PBE0-D3(BJ) gives gaseous MgCp2(AsH3) a dipole moment of 0.71 D, a HOMO energy of -6.43 eV, a computed HOMO-LUMO gap of 6.07 eV, a zero-point energy of 499.6 kJ/mol, a standard entropy at 298 K of 527 J/(mol K) and a harmonic wavenumber of the strongest infrared band of 798 cm-1. HSE06 ΔSCF on r2SCAN geometries predicts that an In atom (neighbours O at 2.09, 2.11, 2.12, 2.18 and 2.24 Å; nearest metal Zn at 2.83 Å) in amorphous In-Zn oxide (In:Zn = 1:2) (defect-free, quenched sample 1) (remark: not checked against measurements; a learned potential made the glass) has a core-level In 3d binding-energy shift (relative to its element's mean in the defect-free film) of -0.22 eV. PBE0-D3(BJ) predicts that gaseous MoBr4 has a dipole moment of 0.00 D, a HOMO energy of -7.07 eV, a computed HOMO-LUMO gap of 3.52 eV, a zero-point energy of 9.1 kJ/mol and a standard entropy at 298 K of 406 J/(mol K). DFT-r2SCAN gives an O vacancy in amorphous InGaZnO4 of low density (5.24 g/cm³) (remark: a learned potential made the glass; not checked against measurements; the RPA puts such levels lower in energy) a standard deviation over samples of the transition level (+2/0, between each charge's most stable site) of 0.14 eV. rev-vdW-DF2 gives the reaction SiH3OCH(CH2N(CH3)2)(CH3)* → SiH2OCH(CH2N(CH3)2)(CH3)* + H* on Cu(111) (remark: this method missed its lab check; it probably has a faster way to split; DFT didn't follow the whole path) an activation barrier from the adsorbed reactant of 0.00 eV and an energy of the transition state relative to the gas-phase reactant of -0.60 eV. PBEsol on HSE06 geometries predicts that the Mo interstitial in m-HfO<sub>2</sub> (charge +1, spin 1/2, about C1 symmetry, nucleus: Hf with 7 O at 2.10 to 2.26 Å, 2.85 Å from the atom with the most spin) has a net spin on the atom (in its Voronoi cell) of 0.010 electrons. r2SCAN+rVV10 predicts that the reaction Si-C + HF → Si-F + H-C of one molecule with one Si-C bond in hydrogenated amorphous silicon carbonitride (SiCN:H) with 39% H (modelled as Si36N22C28H54) (at one 1.91 Å bond picked as typical, with the attacked Si bonded to 1 N and 3 C, and the leaving C to 4 Si at angles of 99°, 102° and 108° to the bond) (remark: not checked against measurements; the glass is a bond-switching model) has an energy of the molecule beside the bond before it reacts (relative to the free gas and the empty glass) of -0.41 eV. DFT-r2SCAN gives an In atom (bonded to 6 O; 3.66 Å from the defect) at an O vacancy holding one H (charge +1; as H on metal; the missing O was bonded to 1 In, 1 Ga and 2 Zn; nearest metals Zn at 2.0 Å, Zn at 2.0 Å, In at 2.5 Å, Ga at 2.9 Å and Ga at 3.2 Å) in amorphous indium gallium zinc oxide with an atomic ratio of In:Ga:Zn = 3:1:2 (remark: such values missed their lab check, which had only other elements; a learned potential made the glass) a quadrupole coupling C_Q of ¹¹⁵In of 281 MHz and a field-gradient asymmetry η of 0.44. r2SCAN-D4//ωB97X-D3(BJ) predicts that the gas-phase ion-pair formation e⁻ + Si(nBu)Cl2 → SiCl2⁻ + nBu⁺ (rearranged) + e⁻ (remark: not checked against measurements) has a thermochemical threshold energy at 0 K of 7.76 eV. r2SCAN+rVV10 gives BaTiO<sub>3</sub> (perovskite, 8 f.u.) with Ti-for-Ba substitution (×1) and Ba vacancy (×1) (unstressed, most stable arrangement identified, Pm space group) (remark: not checked against measurements) an effective coordination number of Ti of 4.7, a largest displacement of Ti from its ideal site of 1.28 Å and a largest displacement of O from its ideal site of 0.60 Å. LAK on r2SCAN geometries gives an O atom (bonded to 3 Ga; 2.42 Å from the defect) at an O vacancy holding one H (charge +1; as H on metal; the missing O was bonded to 3 Ga; nearest metals Ga at 1.8 Å, Ga at 2.0 Å, Ga at 2.3 Å, Ga at 3.1 Å and Ga at 3.2 Å) in amorphous Ga2O3 (remark: such values missed their lab check; a learned potential made the glass) a quadrupole coupling C_Q of ¹⁷O of 3.83 MHz. transition-state theory on HSE06-D3(BJ)//r2SCAN+rVV10 gives the reaction SiH2Cl2 → SiH2Cl* + Cl* on amorphous Al<sub>2</sub>O<sub>3</sub> with 7.2 OH/nm² (A = 1.11 nm², P = 10 Pa) (remark: r2SCAN+rVV10 missed its lab check on sticking probabilities; includes a surface proton's move; one patch of a glass that a learned potential made; other bonds change too; the slab has a lower form; with estimated vibrations) a log10 of the rate constant of the reaction from the adsorbed state in s⁻¹ (250 °C) of 7.7. ωB97M-V//r2SCAN+rVV10 gives C<sub>2</sub>H<sub>6</sub> on F-terminated wurtzite ZnO(10-10), 11.9 F per nm² (molecular adsorbate, areal density 0.75 nm⁻²) (remark: not checked against measurements; the surface is metastable, as it has a lower form) an adsorption energy (negative if bound) of -0.28 eV. r2SCAN+rVV10 gives GeH<sub>4</sub> adsorbate on a hydroxylated TiO<sub>2</sub>(001) anatase surface with a terminal OH coverage of 4.7 per nm² (molecular adsorbate, areal density 0.78 nm⁻²) (remark: the real surface's reconstruction is left out) a shortest nonbonded distance from adsorbate H to surface Ti of 3.21 Å and a largest change in Ge-H bond length on adsorption of 0.008 Å. ωB97M-V//ωB97X-D3(BJ) gives gaseous TaCl5(NMe3) (name: pentachloro(trimethylamine)tantalum) a Ta 5d share of the extra electron's orbital in the relaxed anion of 71 %, a Cl 3p share of the extra electron's orbital in the relaxed anion of 23 %, a share of the extra electron's orbital in the relaxed anion that lies outside the free atoms' occupied shells of 7 % and a root-mean-square radius of the extra electron's orbital in the relaxed anion of 1.7 Å. DFT-HSE06 gives a regular O atom near the interface of amorphous HfO2 on amorphous InGaZn4O7 (2.0 Å into the amorphous InGaZn4O7 from interface 2, total charge +1, reaction: O-H → H on another O, sought towards the channel's middle) (remark: one path at one site in one model; the reactants have a lower arrangement; not checked against measurements) a forward barrier of 0.92 eV and a reaction energy (final less initial state) of -0.26 eV. a collision-limit estimate on r2SCAN-D4//PBE0-D3(BJ) predicts that the gas-phase reaction Ir(EtCp)(C2H4)2 → Ir(EtCp)(C2H4) + C2H4 (remark: not checked against measurements) has a log10 of an upper bound on the high-pressure rate constant in s⁻¹ (200 °C) of -3.7, a log10 of an upper bound on the high-pressure rate constant in s⁻¹ (300 °C) of 0.2 and a log10 of an upper bound on the high-pressure rate constant in s⁻¹ (400 °C) of 2.9. r2SCAN+rVV10 predicts that MoCl5 adsorbed on a full inhibitor layer of aniline (bound by aniline + OH* → C6H6N* + H2O; 4.2 per nm²) on native copper oxide modeled as Cu<sub>2</sub>O(100) with 5.6 bridging OH nm⁻² (1.43 nm² supercell) (remark: not checked against measurements; the adsorbed precursor is ionized, so this holds only at about one per cell) has a molecular adsorption energy (negative if bound) of -0.98 eV. transition-state theory on r2SCAN+rVV10 gives the reaction RuCpEt(CO)2 → Ru(C5H5)Et(CO)* + CO* (RuCpEt(CO)2 = dicarbonyl(cyclopentadienyl)(ethyl)ruthenium) on clean ruthenium (0001) surface (A = 1.01 nm², P = 10 Pa) (remark: this method missed its lab check on sticking probabilities) a log10 of the net rate per site in s⁻¹, ignoring competing reactions (150 °C) of 4.2, a log10 of the net rate per site in s⁻¹, ignoring competing reactions (250 °C) of 4.2, a log10 of the net rate per site in s⁻¹, ignoring competing reactions (350 °C) of 4.1 and a log10 of the net rate per site in s⁻¹, ignoring competing reactions (450 °C) of 4.1. harmonic transition-state theory on RPBE//rev-vdW-DF2 gives the surface reaction CH<sub>3</sub>CH<sub>2</sub>C(C)O(ads) + O(ads) → CH<sub>3</sub>CHC(C)O(ads) + OH(ads) on Mo(321) a log10 of the forward rate constant in s⁻¹ (200 °C, per site at unit coverages) of -1.1, a log10 of the forward rate constant in s⁻¹ (300 °C, per site at unit coverages) of 1.4, a log10 of the forward rate constant in s⁻¹ (400 °C, per site at unit coverages) of 3.1 and a log10 of the backward rate constant in s⁻¹ (300 °C, per site at unit coverages) of 7.5. DD-RSH-CAM gives a substitutional W impurity at the Al site in Al<sub>7</sub>BN<sub>8</sub> in #8 (ordered compound, not a random alloy, Wyckoff site 4b, 4 × N at d<sub>avg</sub> = 1.90 Å) (remark: spin-orbit coupling matters here, and is left out; less sure for a partly filled d or f shell) a transition level above valence band (+3/+2) of 2.63 eV, a transition level below conduction band (+3/+2) of 3.28 eV, a transition level above valence band (+2/+1) of 3.19 eV, a transition level below conduction band (+2/+1) of 2.72 eV, a transition level above valence band (+1/0) of 4.06 eV and a transition level below conduction band (+1/0) of 1.85 eV. RPBE predicts that the hcp Ru(0001) / 3.1 O atoms per nm² / CsCl-type RuAl(110) junction (lowest layer listed first, 15 and 8 surface cells matched, strain within 2%, close-packed rows parallel) (remark: the same calculation in r2SCAN missed its lab check; an idealized interface; the parted faces rebuild) has a work of separation (at the weakest cut) of 2.81 J/m². RPBE ΔSCF on r2SCAN+rVV10 geometries gives an N atom (bonded to O, and to 3 Ir of the surface) of intact adsorbed NO on bare Ir(111) (coverage 0.98 per nm²) a core-level N 1s binding energy (from the Fermi level, calibrated to one measured line) of 400.54 eV. DFT-r2SCAN predicts that a substitutional Mn impurity at the Si site in 4H-SiC (at a hexagonal (h) Si lattice site, total spin moment 2 μB in the +1 charge state and 3 μB in the 0 charge state) (remark: this method missed its lab check) has a transition level above valence band (+1/0) of 0.99 eV and a transition level below conduction band (+1/0) of 1.62 eV. rev-vdW-DF2//r2SCAN+rVV10 gives the etch step F2(g) → F (on a further Si and a further Si) + F (on a further Si), with the surface's Si-Si parted (the first reaction of F2 near the C-Si back bond of (*Si)CF3; once the site has reacted with 2 F2; C in place of the reacting Si atom) on Si(100)-(2×1), with one F on each dimer atom (1.18 nm² cell) (remark: not checked against measurements) an adsorption energy before reaction (negative if bound) of -0.11 eV and a reaction energy (from the separated reactants to the product) of -5.42 eV. transition-state theory on rev-vdW-DF2//r2SCAN+rVV10 gives the reaction Ru(PhEt)(Et-chd) → Ru(PhEt)* + Et-chd* (Ru(PhEt)(Et-chd) = (1-ethyl-1,4-cyclohexadiene)(ethylbenzene)ruthenium) at a full inhibitor layer of ethanol (bound by EtOH → C2H5O* + ½ H2; 6.7 per nm²), less one molecule per cell, on bare (100) face of TiN (A = 1.78 nm², P = 10 Pa) (remark: not checked against measurements; from a constrained structure, not a true saddle; its electronic state is in doubt; with estimated vibrations) a log10 of the rate constant of the reaction from the adsorbed state in s⁻¹ (250 °C) of -41.6. harmonic transition-state theory on r2SCAN+rVV10//rev-vdW-DF2 gives the dissociation of adsorbed SiHI<sub>3</sub> into adsorbed SiHI<sub>2</sub> and I on the Co/Si-terminated CoSi(100) surface (remark: the same calculation in rev-vdW-DF2 missed its lab check on barriers; the barrier may be too low, as DFT didn't follow the whole path; it probably has a faster way to split; the slab's lower magnetic state isn't used) a log10 of the backward rate constant in s⁻¹ (300 °C, per site at unit coverages) of 3.3 and a log10 of the reaction probability per collision from the gas (300 °C) of 0.0. DD-r2SCAN gives a substitutional O impurity at the As site paired with a substitutional C impurity at the As site in zinc-blende AlAs in #216 (ground-state configuration in each charge state) (remark: not checked against measurements) a relaxation volume (charge 0) of -47.5 Å³, a slope of the formation energy with tensile biaxial strain in the (001) plane (charge 0, minimum over orientations) of 201 meV/%, a slope of the formation energy with tensile biaxial strain in the (001) plane (charge 0, maximum over orientations) of 264 meV/%, a slope of the formation energy with tensile strain under uniaxial stress along [110] (charge 0, minimum over orientations) of 36 meV/% and a slope of the formation energy with tensile strain under uniaxial stress along [110] (charge 0, maximum over orientations) of 173 meV/%. ωB97M-V/C-PCM//B3LYP-D4 predicts that the Cl<sub>2</sub>-induced oxidation in water of the In–P linkage in an In(OH)<sub>2</sub>(H<sub>2</sub>O)–PH<sub>2</sub> cluster representing InP (3 additional explicit water molecules, 1 M etchant, stepwise oxidation) (remark: this method missed its lab check; the change with temperature is unreliable; rough, as its top isn't a saddle; the metal has fewer neighbors than in many solids, so may react far more easily than its film; the metal may hold too few waters; ωB97M-V's barriers on metals are below measured ones) has a log10 of the Eyring rate per bond in s⁻¹ (80 °C, 1 mol/L of etchant) of 11.5. CCSD(T)//ωB97X-D3(BJ) gives electron-impact dissociative attachment of CClBrI gas forming CClI and Br⁻ (remark: not checked against measurements) a thermochemical threshold energy at 0 K of -1.00 eV. CCSD(T)//ωB97X-D3(BJ) predicts that vapor-phase Ru(C<sub>4</sub>H<sub>6</sub>)(CO) splitting into neutral Ru(C<sub>4</sub>H<sub>6</sub>) and CO fragments (ligand: butadiene) (remark: not checked against measurements; some of this molecule's thresholds have a large triples correction) has a bond dissociation energy at 0 K of 2.22 eV. PBE0-D3(BJ) gives the gas-phase reaction SnH3(nPr) → SnH2 + C3H8 (remark: not checked against measurements) an activation enthalpy at 298 K (one step) of 214.2 kJ/mol and an activation entropy at 298 K and 1 bar (one step) of 4 J/(mol K).